Simulation summary

At the RPBE on r²SCAN+rVV10 geometries level, a shorted capacitor of polar (Pca21) Hf0.5Zr0.5O2 (001) between W(111) electrodes (8 cation planes thick, ordered alloy, bcc W strained to fit the film, abrupt single-domain model, polarization counted from cubic fluorite) (remark: not checked against measurements; the electrode is strained by up to 6.7%) shows an out-of-plane electric field E_z inside the film (negative if antiparallel to P) of 3.4 MV/cm.

At the r²SCAN+rVV10 level, a short-circuited TiN(111)/Hf0.5Zr0.5O2(100)/TiN(111) heterostructure with Ti-terminated TiN and with Hf0.5Zr0.5O2 in the tetragonal P42/nmc phase (8 cation planes thick, ordered alloy, clamped to the polar phase's lattice, pseudocubic indices, fourfold axis in the plane along the polar phase's long axis, rock-salt TiN strained to fit the film, abrupt single-domain model) (remark: not checked against measurements) shows a magnitude of E_⊥ in the film of 0.0 MV/cm.

At the r²SCAN+rVV10 level, a zero-bias MIM junction of FE ZrO2(001) (Pca2_1) with Pt(111) on both sides (8 cation planes thick, fcc Pt strained to fit the film, abrupt single-domain model, polarization counted from cubic fluorite) (remark: not checked against measurements; the electrode is strained by up to 5.3%; an electrode reconstructed) shows an out-of-plane electric field E_z inside the film (negative if antiparallel to P) of 0.5 MV/cm.

At the TASK on r²SCAN+rVV10 geometries level, a zero-bias MIM junction of FE HfO2(001) (Pca2_1) with W(110) on both sides (8 cation planes thick, bcc W strained to fit the film, abrupt single-domain model, polarization counted from cubic fluorite) (remark: not checked against measurements) shows an out-of-plane electric field E_z inside the film (negative if antiparallel to P) of 1.8 MV/cm.

According to r²SCAN+rVV10, a shorted capacitor of tetragonal (P4mm) BaTiO3 (001) between Ir(001) electrodes (16 cation planes thick, ending in TiO2 below and BaO above, fcc Ir strained to fit the film, abrupt single-domain model, polarized toward the top interface) (remark: not checked against measurements) has an out-of-plane electric field E_z inside the film (negative if antiparallel to P) of 1.8 MV/cm.

At the PBEsol on r²SCAN+rVV10 geometries level, a tetragonal P4mm PbTiO3(001) slab between two Co-terminated CoAl(001) contacts held at the same potential (17 cation planes thick, ending in PbO, CsCl-type CoAl strained to fit the film, abrupt single-domain model) (remark: not checked against measurements; sensitive to spin; carriers spilled into the film in r2SCAN+rVV10, so barriers and fields reflect a pinned band edge, not the interface) shows an out-of-plane electric field E_z inside the film (negative if antiparallel to P) of -2.2 MV/cm.

According to PBEsol on r²SCAN+rVV10 geometries, a shorted capacitor of tetragonal (P4mm) PbTiO3 (001) between SrO-ended SrRuO3(001) electrodes (17 cation planes thick, ending in TiO2, at -2% biaxial strain, cubic perovskite SrRuO3 strained to fit the film, abrupt single-domain model) (remark: not checked against measurements; sensitive to spin; carriers spilled into the film in r2SCAN+rVV10, so barriers and fields reflect a pinned band edge, not the interface) has an out-of-plane electric field E_z inside the film (negative if antiparallel to P) of -5.7 MV/cm.

At the TASK on r²SCAN+rVV10 geometries level, an IrAl(110)/Pca2_1-Hf0.5Zr0.5O2(001)/IrAl(110) heterostructure under short-circuit boundary conditions (8 cation planes thick, ordered alloy, CsCl-type IrAl strained to fit the film, abrupt single-domain model, polarization counted from cubic fluorite) (remark: not checked against measurements) shows an out-of-plane electric field E_z inside the film (negative if antiparallel to P) of 0.0 MV/cm.

At the r²SCAN+rVV10 level, the Pt(001)/P4mm-PbTiO3(001)/Pt(001) junction in short circuit (17 cation planes thick, ending in PbO, fcc Pt strained to fit the film, single domain, with Ba in place of all the outermost cations at its top interface, polarized away from the top interface) (remark: not checked against measurements; an interface reacted) shows an out-of-plane electric field E_z inside the film (negative if antiparallel to P) of -1.9 MV/cm.

According to PBEsol on r²SCAN+rVV10 geometries, a ferroelectric Pca2_1 Hf0.5Zr0.5O2(001) film sandwiched between N-terminated NbN(111) electrodes under short-circuit conditions (8 cation planes thick, ordered alloy, rock-salt NbN strained to fit the film, abrupt single-domain model, polarization counted from cubic fluorite) (remark: not checked against measurements; an electrode reconstructed) has an out-of-plane electric field E_z inside the film (negative if antiparallel to P) of 7.3 MV/cm.

According to TASK on r²SCAN+rVV10 geometries, a zero-bias MIM junction of FE Hf0.5Zr0.5O2(001) (Pca2_1) with Mo(110) on both sides (8 cation planes thick, ordered alloy, bcc Mo strained to fit the film, abrupt single-domain model, polarization counted from cubic fluorite, with Al in place of all the outermost cations and 1/2 O removed for each outermost cation at its top interface, polarized away from the top interface) (remark: not checked against measurements) has an out-of-plane electric field E_z inside the film (negative if antiparallel to P) of -7.4 MV/cm.

At the RPBE on r²SCAN+rVV10 geometries level, a tetragonal P4mm BaTiO3(001) slab between two Rh-terminated RhAl(001) contacts held at the same potential (17 cation planes thick, ending in TiO2, CsCl-type RhAl strained to fit the film, abrupt single-domain model) (remark: not checked against measurements; the electrode is strained by up to 5.7%; carriers spilled into the film in r2SCAN+rVV10, so barriers and fields reflect a pinned band edge, not the interface) shows an out-of-plane electric field E_z inside the film (negative if antiparallel to P) of -1.4 MV/cm.

According to RPBE on r²SCAN+rVV10 geometries, a short-circuited Pt(111)/wurtzite Al0.67Sc0.33N(0001)/Pt(111) capacitor (8 cation planes thick, ordered alloy with zigzag chains of the rarer cation, fcc Pt strained to fit the film, abrupt single-domain model, with Mg in place of all the outermost cations at its top interface, polarized away from the top interface) (remark: not checked against measurements) has an out-of-plane electric field E_z inside the film (negative if antiparallel to P) of 0.0 MV/cm.

At the PBEsol on r²SCAN+rVV10 geometries level, a shorted capacitor of wurtzite AlN (0001) between Mo(111) electrodes (8 cation planes thick, bcc Mo strained to fit the film, abrupt single-domain model) (remark: not checked against measurements; an electrode reconstructed) shows an out-of-plane electric field E_z inside the film (negative if antiparallel to P) of -0.1 MV/cm.

According to LDA on r²SCAN+rVV10 geometries, a short-circuited metal-ferroelectric-metal capacitor of P4mm BaTiO3(001) with SrO-terminated SrRuO3(001) as the metal (17 cation planes thick, ending in TiO2, cubic perovskite SrRuO3 strained to fit the film, abrupt single-domain model, with Al in place of all the outermost cations at its top interface, polarized toward the top interface, reached by spontaneous reversal from the opposite polarity) (remark: not checked against measurements; sensitive to spin) has an out-of-plane electric field E_z inside the film (negative if antiparallel to P) of -0.2 MV/cm.

According to LDA on r²SCAN+rVV10 geometries, a zero-bias MIM junction of FE Hf0.5Zr0.5O2(111) (Pca2_1) with Ru(0001) on both sides (6 cation planes thick, ordered alloy, hcp Ru strained to fit the film, abrupt single-domain model, polarization counted from cubic fluorite, with 1/2 H added for each outermost cation at its top interface, polarized toward the top interface) (remark: not checked against measurements) has an out-of-plane electric field E_z inside the film (negative if antiparallel to P) of 0.5 MV/cm.

At the LDA on r²SCAN+rVV10 geometries level, the Al(001)/P4mm-KNbO3(001)/Al(001) junction in short circuit (16 cation planes thick, ending in NbO2 below and KO above, fcc Al strained to fit the film, abrupt single-domain model, polarized away from the top interface) (remark: not checked against measurements; an electrode reconstructed; sensitive to the k-mesh; carriers spilled into the film in r2SCAN+rVV10, so barriers and fields reflect a pinned band edge, not the interface) shows an out-of-plane electric field E_z inside the film (negative if antiparallel to P) of -1.0 MV/cm.

At the RPBE on r²SCAN+rVV10 geometries level, (0001)-oriented wurtzite AlN between short-circuited silicon-terminated NiSi2(111) electrodes (8 cation planes thick, fluorite-type NiSi2 strained to fit the film, abrupt single-domain model) (remark: not checked against measurements; the electrode is strained by up to 5.8%; an electrode reconstructed) shows an out-of-plane electric field E_z inside the film (negative if antiparallel to P) of 5.4 MV/cm.

At the TASK on r²SCAN+rVV10 geometries level, a shorted capacitor of wurtzite Al0.67Sc0.33N (0001) between Ta-ended TaN(111) electrodes (8 cation planes thick, ordered alloy with zigzag chains of the rarer cation, rock-salt TaN strained to fit the film, abrupt single-domain model) (remark: not checked against measurements; the electrode is strained by up to 5.4%; a band edge is near the Fermi level in r2SCAN+rVV10, so carriers may spill into the film) shows an out-of-plane electric field E_z inside the film (negative if antiparallel to P) of -4.4 MV/cm.

According to LDA on r²SCAN+rVV10 geometries, a tetragonal P4mm BaTiO3(001) slab between two Ru-terminated RuAl(001) contacts held at the same potential (17 cation planes thick, ending in TiO2, CsCl-type RuAl strained to fit the film, abrupt single-domain model) (remark: not checked against measurements; the electrode is strained by up to 5.9%; carriers spilled into the film in r2SCAN+rVV10, so barriers and fields reflect a pinned band edge, not the interface) has an out-of-plane electric field E_z inside the film (negative if antiparallel to P) of -1.9 MV/cm.

At the r²SCAN+rVV10 level, a shorted capacitor of polar (Pca21) Hf0.5Zr0.5O2 (001) on Ti-ended TiN(111) and under W(110) (8 cation planes thick, ordered alloy, rock-salt TiN and bcc W strained to fit the film, abrupt single-domain model, polarization counted from cubic fluorite, polarized away from the top interface) (remark: not checked against measurements; the film became distorted at an interface) shows an out-of-plane electric field E_z inside the film (negative if antiparallel to P) of -4.9 MV/cm.

According to PBEsol on r²SCAN+rVV10 geometries, a shorted capacitor of tetragonal (P4mm) KNbO3 (001) between SrO-ended SrRuO3(001) electrodes (17 cation planes thick, ending in NbO2, cubic perovskite SrRuO3 strained to fit the film, abrupt single-domain model) (remark: not checked against measurements; carriers spilled into the film in r2SCAN+rVV10, so barriers and fields reflect a pinned band edge, not the interface) has an out-of-plane electric field E_z inside the film (negative if antiparallel to P) of -1.6 MV/cm.

At the TASK on r²SCAN+rVV10 geometries level, a TiN(001)/P4mm-PbTiO3(001)/TiN(001) capacitor under short-circuit boundary conditions (16 cation planes thick, ending in TiO2 below and PbO above, rock-salt TiN strained to fit the film, abrupt single-domain model, polarized toward the top interface) (remark: not checked against measurements; the electrode is strained by up to 8.1%; sensitive to the k-mesh; carriers spilled into the film in r2SCAN+rVV10, so barriers and fields reflect a pinned band edge, not the interface) shows an out-of-plane electric field E_z inside the film (negative if antiparallel to P) of -0.5 MV/cm.

At the RPBE on r²SCAN+rVV10 geometries level, a ferroelectric Pca2_1 Hf0.5Zr0.5O2(001) film sandwiched between Hf-terminated HfN(111) electrodes under short-circuit conditions (8 cation planes thick, ordered alloy, rock-salt HfN strained to fit the film, abrupt single-domain model, polarization counted from cubic fluorite) (remark: not checked against measurements; the electrode is strained by up to 5.3%; the film became distorted at an interface) shows an out-of-plane electric field E_z inside the film (negative if antiparallel to P) of -1.7 MV/cm.

According to PBEsol on r²SCAN+rVV10 geometries, wurtzite GaN(0001) sandwiched between short-circuited Zr(0001) electrodes (8 cation planes thick, hcp Zr strained to fit the film, single domain) (remark: not checked against measurements; an electrode reconstructed; an interface reacted) has an out-of-plane electric field E_z inside the film (negative if antiparallel to P) of 6.5 MV/cm.

At the LDA on r²SCAN+rVV10 geometries level, the Pt(001)/P4mm-BaTiO3(001)/Pt(001) junction in short circuit (9 cation planes thick, ending in BaO, fcc Pt strained to fit the film, abrupt single-domain model) (remark: not checked against measurements; the film is so thin that its interfaces distort its middle) shows an out-of-plane electric field E_z inside the film (negative if antiparallel to P) of 1.1 MV/cm.

According to LDA on r²SCAN+rVV10 geometries, a shorted capacitor of monoclinic (P21/c) HfO2 (001) between Ti-ended TiN(111) electrodes (8 cation planes thick, clamped to the polar phase's lattice, twofold axis a along the polar phase's long axis, rock-salt TiN strained to fit the film, abrupt single-domain model) (remark: not checked against measurements) has a magnitude of E_⊥ in the film of 0.1 MV/cm.

At the LDA on r²SCAN+rVV10 geometries level, a zero-bias MIM junction of FE Hf0.5Zr0.5O2(001) (Pca2_1) with V(110) on both sides (8 cation planes thick, ordered alloy, bcc V strained to fit the film, abrupt single-domain model, polarization counted from cubic fluorite) (remark: not checked against measurements) shows an out-of-plane electric field E_z inside the film (negative if antiparallel to P) of -2.3 MV/cm.

At the TASK on r²SCAN+rVV10 geometries level, a short-circuited capacitor of orthorhombic Pca2_1 HfO2(001) with TaN(001) electrodes (8 cation planes thick, rock-salt TaN strained to fit the film, abrupt single-domain model, polarization counted from cubic fluorite) (remark: not checked against measurements; the electrode is strained by up to 6.4%; an electrode reconstructed) shows an out-of-plane electric field E_z inside the film (negative if antiparallel to P) of -4.7 MV/cm.

According to RPBE on r²SCAN+rVV10 geometries, a shorted capacitor of wurtzite GaN (0001) between N-ended TaN(111) electrodes (8 cation planes thick, rock-salt TaN strained to fit the film, abrupt single-domain model) (remark: not checked against measurements; an electrode reconstructed) has an out-of-plane electric field E_z inside the film (negative if antiparallel to P) of -1.5 MV/cm.

According to LDA on r²SCAN+rVV10 geometries, a short-circuited MIM structure (insulator: wurtzite GaN(0001), electrodes: RuAl(110)) (8 cation planes thick, CsCl-type RuAl strained to fit the film, abrupt single-domain model) (remark: not checked against measurements; the electrode is strained by up to 7.6%) has an out-of-plane electric field E_z inside the film (negative if antiparallel to P) of 1.9 MV/cm.

According to LDA on r²SCAN+rVV10 geometries, a ferroelectric Pca2_1 Hf0.5Zr0.5O2(001) film sandwiched between Ta-terminated TaN(111) electrodes under short-circuit conditions (6 cation planes thick, ordered alloy, rock-salt TaN strained to fit the film, abrupt single-domain model, polarization counted from cubic fluorite) (remark: not checked against measurements; the film is so thin that its interfaces distort its middle; an electrode reconstructed) has an out-of-plane electric field E_z inside the film (negative if antiparallel to P) of 4.2 MV/cm.